First-principles data

At the r2SCAN+D3(BJ) level, a neutral Bi-on-Te antisite (next to 1 Bi and 2 Sb) in Bi3Sb3Se4Te5 in P1 (30-atom cell, from the pure elements) shows a formation energy of 0.67 eV.
At the r2SCAN level, the neutral point defect Si_C in β-carborundum (54-atom simulation cell, Si-rich chemical potentials) shows a formation energy of 4.22 eV.
According to SevenNet-l3i5 (machine-learned potential), the neutral point defect V_Te (site 1 of 3) in Mo4S4SeTe3 in P3m1, no. 156 (36-atom cell, chemical potentials of the pure elements) (remark: doubtful: it includes the strain energy of another functional's geometry) has a formation energy of 0.65 eV.
At the r2SCAN level, the neutral point defect V_Sc (site 4 of 4) in Sc7InN8 in C2/m, no. 12 (32-atom cell, chemical potentials of the pure elements) (remark: doubtful: it includes the strain energy of another functional's geometry) shows a formation energy of 10.32 eV.
According to PET-OMat-S (machine-learned potential), the neutral point defect Ni_i in VNiSi in F-43m, no. 216 (24-atom cell, chemical potentials of the pure elements) has a formation energy of 0.18 eV.
According to LDA, a neutral In interstitial in In4TeSe2S in R3m (32-atom cell, from the pure elements) (remark: doubtful: it includes the strain energy of another functional's geometry) has a formation energy of 0.98 eV.
According to PBE, the neutral point defect Ga_As in Ga3AsSb2 in P3m1, no. 156 (24-atom cell, chemical potentials of the pure elements) has a formation energy of 1.34 eV.
According to PBEsol, a neutral Al vacancy in Nb2CAl MAX phase in P63/mmc (32-atom cell, from the pure elements) has a formation energy of 3.41 eV.
According to PBEsol, the neutral point defect V_Si (site 9 of 9) in GeSi9 in Cm, no. 8 (30-atom simulation cell, Si-rich chemical potentials) has a formation energy of 3.15 eV.
At the MACE-MPA-0 (machine-learned potential) level, the neutral point defect V_N in w-boron nitride in P6_3mc, no. 186 ((0001) biaxial strain ε = +1.5%, 36-atom cell, B-rich limit) shows a formation energy of 4.55 eV.
According to r2SCAN, the neutral point defect Cd_S in stannite copper cadmium tin sulphide in I-42m, no. 121 (32-atom cell, chemical potentials of the pure elements) has a formation energy of 2.57 eV.
At the PBE level, a neutral Co vacancy in Co2CrSi in Fm-3m (32-atom cell, from the pure elements) (remark: doubtful: it includes the strain energy of another functional's geometry) shows a formation energy of 0.42 eV.
At the PBEsol level, the neutral point defect V_Ru in RuO2 (ruthenia) in Pa-3, no. 205 (24-atom simulation cell, O-rich chemical potentials) shows a formation energy of 0.88 eV.
At the LDA level, the neutral point defect Si_Ge in Ge3Si3N8 in P-6, no. 174 (28-atom cell, chemical potentials of the pure elements) (remark: doubtful: it includes the strain energy of another functional's geometry) shows a formation energy of -2.16 eV.
At the r2SCAN level, the neutral point defect V_Cd (site 1 of 6) in Cd3SSe2 in Cm, no. 8 (36-atom cell, chemical potentials of the pure elements) shows a formation energy of 3.99 eV.
According to PBE, a neutral Ga vacancy (site 2 of 6) in a sheet of Ga2TeSe (36-atom cell, from the pure elements) (remark: doubtful) has a formation energy of 1.69 eV.